Computed values

## zircon-type HfO₄Si, (100)-plane biaxial strain: +1%
DFT-r2SCAN results
calculated direct gap Eg,dir: 6.290 eV

## Sn3S4Se2 [C2/m], -3% uniaxial strain along [010]
DFT (LDA) results
calculated direct gap Eg,dir: 0.981 eV

## BrCl₂Cs [P6₃/mmc, No. 194]
DFT-r2SCAN results
remark: doubtful
hole effective mass (harmonic mean over directions): 2.337 mₑ

## Ge₃Si₂Sr₃Zn [P-62m, No. 189]
MACE-MPA-0 (machine-learned potential) results
average volume per atom: 23.7 Å^3/atom